Calculations on a free pair of neutral tellurium and tantalum atoms (vs. E_cm, classical scattering on the repulsive part of V(r), lowest state found) with scalar-relativistic LDA (remark: not checked against measurements) yield a diffusion cross-section Q⁽¹⁾ at E = 100 eV of 5.64 Å², a diffusion cross-section Q⁽¹⁾ at E = 300 eV of 3.65 Å², a diffusion cross-section Q⁽¹⁾ at E = 1000 eV of 2.08 Å² and a diffusion cross-section Q⁽¹⁾ at E = 3000 eV of 1.17 Å².
Calculations on a free pair of neutral carbon and zirconium atoms (vs. E_cm, classical scattering on the repulsive part of V(r), lowest state found) with scalar-relativistic PBE0 (remark: not checked against measurements) yield a diffusion cross-section Q⁽¹⁾ at E = 100 eV of 2.45 Å², a diffusion cross-section Q⁽¹⁾ at E = 300 eV of 1.45 Å², a diffusion cross-section Q⁽¹⁾ at E = 1000 eV of 0.668 Å² and a diffusion cross-section Q⁽¹⁾ at E = 3000 eV of 0.289 Å².
With scalar-relativistic MP2, we obtain for a free pair of neutral argon and vanadium atoms (vs. E_cm, classical scattering on the repulsive part of V(r), lowest state found) (remark: not checked against measurements) a diffusion cross-section Q⁽¹⁾ at E = 100 eV of 3.34 Å², a diffusion cross-section Q⁽¹⁾ at E = 300 eV of 1.91 Å², a diffusion cross-section Q⁽¹⁾ at E = 1000 eV of 0.942 Å² and a diffusion cross-section Q⁽¹⁾ at E = 3000 eV of 0.429 Å².
With scalar-relativistic LDA, we obtain for an isolated pair of neutral P and Zr atoms (lowest electronic state found, classical scattering by the repulsive part of the potential, by centre-of-mass energy) (remark: not checked against measurements) a diffusion cross-section Q⁽¹⁾ at E = 100 eV of 3.83 Å², a diffusion cross-section Q⁽¹⁾ at E = 300 eV of 2.31 Å², a diffusion cross-section Q⁽¹⁾ at E = 1000 eV of 1.12 Å² and a diffusion cross-section Q⁽¹⁾ at E = 3000 eV of 0.533 Å².
With scalar-relativistic r2SCAN, we obtain for an isolated pair of neutral S and Cl atoms (lowest electronic state found, classical scattering by the repulsive part of the potential, by centre-of-mass energy) (remark: not checked against measurements) a diffusion cross-section Q⁽¹⁾ at E = 100 eV of 3.26 Å², a diffusion cross-section Q⁽¹⁾ at E = 300 eV of 1.84 Å², a diffusion cross-section Q⁽¹⁾ at E = 1000 eV of 0.800 Å² and a diffusion cross-section Q⁽¹⁾ at E = 3000 eV of 0.342 Å².
With scalar-relativistic CCSD(T), we obtain for a free pair of neutral sulfur and germanium atoms (vs. E_cm, classical scattering on the repulsive part of V(r), lowest state found) (remark: not checked against measurements) a diffusion cross-section Q⁽¹⁾ at E = 100 eV of 3.36 Å², a diffusion cross-section Q⁽¹⁾ at E = 300 eV of 1.95 Å², a diffusion cross-section Q⁽¹⁾ at E = 1000 eV of 1.01 Å² and a diffusion cross-section Q⁽¹⁾ at E = 3000 eV of 0.476 Å².
With scalar-relativistic Hartree-Fock, we obtain for a free pair of neutral fluorine and rhodium atoms (vs. E_cm, classical scattering on the repulsive part of V(r), lowest state found) (remark: not checked against measurements) a diffusion cross-section Q⁽¹⁾ at E = 100 eV of 2.82 Å², a diffusion cross-section Q⁽¹⁾ at E = 300 eV of 1.67 Å², a diffusion cross-section Q⁽¹⁾ at E = 1000 eV of 0.868 Å² and a diffusion cross-section Q⁽¹⁾ at E = 3000 eV of 0.405 Å².
With scalar-relativistic r2SCAN, we obtain for an isolated pair of neutral Pd and Ir atoms (lowest electronic state found, classical scattering by the repulsive part of the potential, by centre-of-mass energy) (remark: not checked against measurements) a diffusion cross-section Q⁽¹⁾ at E = 100 eV of 5.06 Å², a diffusion cross-section Q⁽¹⁾ at E = 300 eV of 3.39 Å², a diffusion cross-section Q⁽¹⁾ at E = 1000 eV of 2.03 Å² and a diffusion cross-section Q⁽¹⁾ at E = 3000 eV of 1.15 Å².
With scalar-relativistic ωB97M-V, we obtain for an isolated pair of neutral Be and In atoms (lowest electronic state found, classical scattering by the repulsive part of the potential, by centre-of-mass energy) (remark: not checked against measurements) a diffusion cross-section Q⁽¹⁾ at E = 100 eV of 2.43 Å², a diffusion cross-section Q⁽¹⁾ at E = 300 eV of 1.33 Å², a diffusion cross-section Q⁽¹⁾ at E = 1000 eV of 0.579 Å² and a diffusion cross-section Q⁽¹⁾ at E = 3000 eV of 0.241 Å².
With scalar-relativistic CCSD(T), we obtain for a free pair of neutral aluminum and iron atoms (vs. E_cm, classical scattering on the repulsive part of V(r), lowest state found) (remark: not checked against measurements; less sure, as one determinant describes the pair poorly) a diffusion cross-section Q⁽¹⁾ at E = 100 eV of 2.88 Å², a diffusion cross-section Q⁽¹⁾ at E = 300 eV of 1.71 Å², a diffusion cross-section Q⁽¹⁾ at E = 1000 eV of 0.799 Å² and a diffusion cross-section Q⁽¹⁾ at E = 3000 eV of 0.364 Å².
Calculations on an isolated pair of neutral Ca and I atoms (lowest electronic state found, classical scattering by the repulsive part of the potential, by centre-of-mass energy) with scalar-relativistic r2SCAN (remark: not checked against measurements) yield a diffusion cross-section Q⁽¹⁾ at E = 100 eV of 5.09 Å², a diffusion cross-section Q⁽¹⁾ at E = 300 eV of 2.98 Å², a diffusion cross-section Q⁽¹⁾ at E = 1000 eV of 1.47 Å² and a diffusion cross-section Q⁽¹⁾ at E = 3000 eV of 0.728 Å².
Calculations on a free pair of neutral zinc and osmium atoms (vs. E_cm, classical scattering on the repulsive part of V(r), lowest state found) with scalar-relativistic LDA (remark: not checked against measurements) yield a diffusion cross-section Q⁽¹⁾ at E = 100 eV of 4.34 Å², a diffusion cross-section Q⁽¹⁾ at E = 300 eV of 2.81 Å², a diffusion cross-section Q⁽¹⁾ at E = 1000 eV of 1.62 Å² and a diffusion cross-section Q⁽¹⁾ at E = 3000 eV of 0.921 Å².
With scalar-relativistic CCSD(T), we obtain for a free pair of neutral hydrogen and niobium atoms (vs. E_cm, classical scattering on the repulsive part of V(r), lowest state found) (remark: not checked against measurements) a diffusion cross-section Q⁽¹⁾ at E = 100 eV of 1.10 Å², a diffusion cross-section Q⁽¹⁾ at E = 300 eV of 0.507 Å², a diffusion cross-section Q⁽¹⁾ at E = 1000 eV of 0.168 Å² and a diffusion cross-section Q⁽¹⁾ at E = 3000 eV of 0.0531 Å².
Calculations on an isolated pair of neutral Pd atoms (lowest electronic state found, classical scattering by the repulsive part of the potential, by centre-of-mass energy) with scalar-relativistic Hartree-Fock (remark: not checked against measurements) yield a diffusion cross-section Q⁽¹⁾ at E = 100 eV of 4.96 Å², a diffusion cross-section Q⁽¹⁾ at E = 300 eV of 3.17 Å², a diffusion cross-section Q⁽¹⁾ at E = 1000 eV of 1.83 Å² and a diffusion cross-section Q⁽¹⁾ at E = 3000 eV of 1.02 Å².
Calculations on a free pair of neutral molybdenum and lead atoms (vs. E_cm, classical scattering on the repulsive part of V(r), lowest state found) with scalar-relativistic ωB97M-V (remark: not checked against measurements) yield a diffusion cross-section Q⁽¹⁾ at E = 100 eV of 5.76 Å², a diffusion cross-section Q⁽¹⁾ at E = 300 eV of 3.66 Å², a diffusion cross-section Q⁽¹⁾ at E = 1000 eV of 2.09 Å² and a diffusion cross-section Q⁽¹⁾ at E = 3000 eV of 1.17 Å².
Calculations on a free pair of neutral chromium and lanthanum atoms (vs. E_cm, classical scattering on the repulsive part of V(r), lowest state found) with scalar-relativistic r2SCAN (remark: not checked against measurements) yield a diffusion cross-section Q⁽¹⁾ at E = 100 eV of 4.17 Å², a diffusion cross-section Q⁽¹⁾ at E = 300 eV of 2.69 Å², a diffusion cross-section Q⁽¹⁾ at E = 1000 eV of 1.48 Å² and a diffusion cross-section Q⁽¹⁾ at E = 3000 eV of 0.782 Å².
Calculations on a free pair of neutral chlorine and platinum atoms (vs. E_cm, classical scattering on the repulsive part of V(r), lowest state found) with scalar-relativistic LDA (remark: not checked against measurements) yield a diffusion cross-section Q⁽¹⁾ at E = 100 eV of 4.00 Å², a diffusion cross-section Q⁽¹⁾ at E = 300 eV of 2.58 Å², a diffusion cross-section Q⁽¹⁾ at E = 1000 eV of 1.43 Å² and a diffusion cross-section Q⁽¹⁾ at E = 3000 eV of 0.735 Å².
With scalar-relativistic Hartree-Fock, we obtain for a free pair of neutral neon and potassium atoms (vs. E_cm, classical scattering on the repulsive part of V(r), lowest state found) (remark: not checked against measurements) a diffusion cross-section Q⁽¹⁾ at E = 100 eV of 2.65 Å², a diffusion cross-section Q⁽¹⁾ at E = 300 eV of 1.39 Å², a diffusion cross-section Q⁽¹⁾ at E = 1000 eV of 0.645 Å² and a diffusion cross-section Q⁽¹⁾ at E = 3000 eV of 0.258 Å².
With scalar-relativistic PBE0, we obtain for an isolated pair of neutral Hf atoms (lowest electronic state found, classical scattering by the repulsive part of the potential, by centre-of-mass energy) (remark: not checked against measurements) a diffusion cross-section Q⁽¹⁾ at E = 100 eV of 5.06 Å², a diffusion cross-section Q⁽¹⁾ at E = 300 eV of 3.39 Å², a diffusion cross-section Q⁽¹⁾ at E = 1000 eV of 2.06 Å² and a diffusion cross-section Q⁽¹⁾ at E = 3000 eV of 1.23 Å².
Calculations on a free pair of neutral lithium and vanadium atoms (vs. E_cm, classical scattering on the repulsive part of V(r), lowest state found) with scalar-relativistic LDA (remark: not checked against measurements) yield a diffusion cross-section Q⁽¹⁾ at E = 100 eV of 1.52 Å², a diffusion cross-section Q⁽¹⁾ at E = 300 eV of 0.734 Å², a diffusion cross-section Q⁽¹⁾ at E = 1000 eV of 0.294 Å² and a diffusion cross-section Q⁽¹⁾ at E = 3000 eV of 0.106 Å².
Calculations on a free pair of neutral potassium and copper atoms (vs. E_cm, classical scattering on the repulsive part of V(r), lowest state found) with scalar-relativistic r2SCAN (remark: not checked against measurements) yield a diffusion cross-section Q⁽¹⁾ at E = 100 eV of 3.18 Å², a diffusion cross-section Q⁽¹⁾ at E = 300 eV of 1.88 Å², a diffusion cross-section Q⁽¹⁾ at E = 1000 eV of 1.00 Å² and a diffusion cross-section Q⁽¹⁾ at E = 3000 eV of 0.492 Å².
With scalar-relativistic Hartree-Fock, we obtain for a free pair of neutral rubidium and tellurium atoms (vs. E_cm, classical scattering on the repulsive part of V(r), lowest state found) (remark: not checked against measurements) a diffusion cross-section Q⁽¹⁾ at E = 100 eV of 5.75 Å², a diffusion cross-section Q⁽¹⁾ at E = 300 eV of 3.46 Å², a diffusion cross-section Q⁽¹⁾ at E = 1000 eV of 1.87 Å² and a diffusion cross-section Q⁽¹⁾ at E = 3000 eV of 0.975 Å².
Calculations on a free pair of neutral aluminum and tin atoms (vs. E_cm, classical scattering on the repulsive part of V(r), lowest state found) with scalar-relativistic Hartree-Fock (remark: not checked against measurements) yield a diffusion cross-section Q⁽¹⁾ at E = 100 eV of 3.89 Å², a diffusion cross-section Q⁽¹⁾ at E = 300 eV of 2.34 Å² and a diffusion cross-section Q⁽¹⁾ at E = 1000 eV of 1.18 Å².
With scalar-relativistic LDA, we obtain for a free pair of neutral yttrium and rhodium atoms (vs. E_cm, classical scattering on the repulsive part of V(r), lowest state found) (remark: not checked against measurements) a diffusion cross-section Q⁽¹⁾ at E = 100 eV of 4.39 Å², a diffusion cross-section Q⁽¹⁾ at E = 300 eV of 2.97 Å², a diffusion cross-section Q⁽¹⁾ at E = 1000 eV of 1.73 Å² and a diffusion cross-section Q⁽¹⁾ at E = 3000 eV of 0.912 Å².